Computed values

| Crystal | Space group | Case | Theory | Remark | Result |
|---|---|---|---|---|---|
| hafnon (hafnium silicate) | - | magnesium replacing hafnium (Mg_Hf) | HSE06 | this charge state isn't settled | distance from the Mg atom to its nearest neighbour, O (charge +2) 1.87 Å; displacement of the Mg atom from the lattice site (charge +2) 0.50 Å; distance from the Mg atom to its nearest neighbour, O (charge +1) 1.87 Å; displacement of the Mg atom from the lattice site (charge +1) 0.38 Å; distance from the Mg atom to its nearest neighbour, O (charge 0) 2.00 Å; displacement of the Mg atom from the lattice site (charge 0) 0.32 Å |
| ferroelectric lithium tantalate | R3c | magnesium replacing lithium (Mg_Li) | DD-RSH-CAM | - | distance from the Mg atom to its nearest neighbour, O (charge +1) 2.04 Å; displacement of the Mg atom from the lattice site (charge +1) 0.09 Å; distance from the Mg atom to its nearest neighbour, O (charge 0) 2.01 Å; displacement of the Mg atom from the lattice site (charge 0) 0.09 Å |
| ZrO2 | P42/nmc | Mg on Zr's site | DD-RSH-CAM | - | distance from the Mg atom to its nearest neighbour, O (charge +2) 1.99 Å; displacement of the Mg atom from the lattice site (charge +2) 0.36 Å; distance from the Mg atom to its nearest neighbour, O (charge 0) 1.99 Å; displacement of the Mg atom from the lattice site (charge 0) 0.32 Å; distance from the Mg atom to its nearest neighbour, O (charge -2) 2.06 Å; displacement of the Mg atom from the lattice site (charge -2) 0.00 Å |
| α-quartz GeO2 | P3121 | interstitial Mg | DD-RSH-CAM | - | distance from the Mg atom to its nearest neighbour, O (charge +2) 2.03 Å; distance from the Mg atom to its nearest neighbour, O (charge 0) 1.82 Å |
| α-Ga2O3 | R-3c | interstitial Mg | r2SCAN | - | distance from the Mg atom to its nearest neighbour, O (charge +2) 2.00 Å |
| rutile tin dioxide | - | magnesium replacing tin (Mg_Sn) | DD-RSH-CAM | this charge state isn't settled | distance from the Mg atom to its nearest neighbour, O (charge +2) 1.90 Å; displacement of the Mg atom from the lattice site (charge +2) 0.35 Å; distance from the Mg atom to its nearest neighbour, O (charge +1) 1.93 Å; displacement of the Mg atom from the lattice site (charge +1) 0.37 Å; distance from the Mg atom to its nearest neighbour, O (charge -1) 2.02 Å; displacement of the Mg atom from the lattice site (charge -1) 0.13 Å |
| HfZrO4 | P-1 | Mg on Zr's site, an ordered alloy | HSE06 | - | distance from the Mg atom to its nearest neighbour, O (charge +2) 1.98 Å; displacement of the Mg atom from the lattice site (charge +2) 0.37 Å; distance from the Mg atom to its nearest neighbour, O (charge +1) 1.99 Å; displacement of the Mg atom from the lattice site (charge +1) 0.34 Å; distance from the Mg atom to its nearest neighbour, O (charge 0) 2.05 Å; displacement of the Mg atom from the lattice site (charge 0) 0.24 Å |
| indium gallium zinc oxide | R3m | magnesium replacing zinc (Mg_Zn) | r2SCAN | this charge state isn't settled | distance from the Mg atom to its nearest neighbour, O (charge +1) 1.97 Å; displacement of the Mg atom from the lattice site (charge +1) 0.09 Å |